compound & case & functional & remark & P 2p ΔBE (initial state, defective minus perfect crystal, 4-atom average at 2.3 Å from the defect center) [eV] & In 3d ΔBE (initial state, defective minus perfect crystal, 11-atom average at 4.1 Å from the defect center) [eV] \\
\hline
InP (indium monophosphide) & $\mathrm{Rh_{In}}$ defect, defect charge of +2 & r²SCAN & such values missed their lab check, which had only other elements; one k-point can split like atoms by about 0.3 eV & 1.15 & 0.50 \\